Simulation summary

We ran PBEsol on a neutral Ga-on-Pt antisite defect (site 1 of 4) in Ca₂Pt₇GaP₃ (I4̄m2) (simulation box of 26 atoms) and found that its density of electronic states g(E) within roughly 0.4 eV on either side of the Fermi level is 0.374 states/eV per atom.
When Zn substituting for Sc in rock-salt ScSe (Fm-3m) (1 in 16) is calculated with r2SCAN, the density of electronic states g(E) within roughly 0.4 eV on either side of the Fermi level is 0.576 states/eV per atom.
When Sr4GaBi (C2/c) is calculated with PBEsol, the density of electronic states g(E) within roughly 0.4 eV on either side of the Fermi level is 0.763 states/eV per atom.
When a neutral Al vacancy (next to 3 Cu and 3 Pt) in Pt₂NiCuAl₆ (P3m1) (simulation box of 30 atoms) is calculated with HSE06, the density of electronic states g(E) within roughly 0.4 eV on either side of the Fermi level is 0.193 states/eV per atom.
We ran HISS on a neutral Si vacancy (site 5 of 9) in SnSi3 (P3m1) (48-atom cell) and found that its density of electronic states g(E) within roughly 0.4 eV on either side of the Fermi level is 0.099 states/eV per atom.
When Cu incorporated on the Si sublattice (next to 6 Co and 3 Ti) in TiCoSi (P6̄2m) (1 out of 9) is calculated with r2SCAN, the density of electronic states g(E) within roughly 0.4 eV on either side of the Fermi level is 0.661 states/eV per atom.
When a neutral Hf-on-In antisite defect in Sc₂HfInC (P4/mmm) (simulation box of 30 atoms) is calculated with r2SCAN, the density of electronic states g(E) within roughly 0.4 eV on either side of the Fermi level is 0.481 states/eV per atom.
When a neutral C vacancy in Zr₄InC₂S (P6̄m2) (simulation box of 32 atoms) is calculated with r2SCAN, the density of electronic states g(E) within roughly 0.4 eV on either side of the Fermi level is 0.360 states/eV per atom.
We ran r2SCAN on Au incorporated on the Ge sublattice in A15 Nb₃Ge (1 out of 8) and found that its density of electronic states g(E) within roughly 0.4 eV on either side of the Fermi level is 0.995 states/eV per atom.
We ran TM on the neutral Ag self-interstitial in Ca₂AgZn₅ (P2₁/m) (simulation box of 32 atoms) and found that its density of electronic states g(E) within roughly 0.4 eV on either side of the Fermi level is 0.464 states/eV per atom.
We ran PBEsol on a neutral S vacancy (site 4 of 4) in Sc5S7 (C2/m) (36-atom cell) and found that its density of electronic states g(E) within roughly 0.4 eV on either side of the Fermi level is 0.337 states/eV per atom.
When Au incorporated on the Rh sublattice in TiTaNbRh (P4mm) (25% Au-doped) is calculated with r2SCAN, the density of electronic states g(E) within roughly 0.4 eV on either side of the Fermi level is 0.791 states/eV per atom.